Calculated properties

Y₃CBiN (P3̄m1) by r2SCAN meta-GGA => total DOS at the Fermi energy calculated with SOC 0.27 per eV per atom
YScBiTe (R3m) by r2SCAN+rVV10 => total DOS at the Fermi energy calculated with SOC 0.37 per eV per atom
Ca₂Pt₃ZnSi₄ (P4̄m2) by r2SCAN meta-GGA => total DOS at the Fermi energy calculated with SOC 0.36 per eV per atom, cohesive energy E_c including the spin-orbit interaction 4.83 eV per atom
FePtO₄ (I4₁md) by r2SCAN+U => total DOS at the Fermi energy calculated with SOC 0.25 per eV per atom
Sc₂Au₃In₅ (Cmc2₁) by r2SCAN meta-GGA => total DOS at the Fermi energy calculated with SOC 0.31 per eV per atom
Ca4Au3As (I4/mmm) by r2SCAN meta-GGA => total DOS at the Fermi energy calculated with SOC 0.36 per eV per atom
Ti₄AuInN₂ (P6̄m2) by r2SCAN meta-GGA => total DOS at the Fermi energy calculated with SOC 0.53 per eV per atom
Ca₂PtSn₃ (Cm) by r2SCAN meta-GGA => total DOS at the Fermi energy calculated with SOC 0.41 per eV per atom